Simulation summary

[r²SCAN] Sr5O2(AsO4)2 [P4212], (210) surface (remark: perhaps lowered by a distortion): surface energy = 0.80 J m-2
[r²SCAN] CuCo2Fe9(001) surface [P4/mmm]: surface energy = 1.95 J m-2
[r2SCAN+U+rVV10] V2Y2Si3O12 [I-42d]: shear modulus G = 65 GPa, Young's modulus of elasticity = 172 GPa
[rev-vdW-DF2] BiTa2 [P4/nmm]: average volume per atom = 22.5 A^3/atom
[HSE06] In4B9N13 [Cm]: calculated smallest direct gap = 1.07 eV, calculated band gap including spin-orbit coupling = 0.90 eV
[r²SCAN] Ga7InMg4Te16 [P-4]: ρ_calc = 4.89 g/cm3, E_coh = 2.94 eV atom⁻¹
[r²SCAN] Mg2Ca7Te4Se5 [Imm2]: ρ_calc = 4.13 g/cm3, decomposition energy ΔEd (compound minus competing phases) = 53 meV/atom, E_coh = 4.11 eV atom⁻¹
[r²SCAN] Hf3Sc2CN4 [Cmcm]: average volume per atom = 11.7 A^3/atom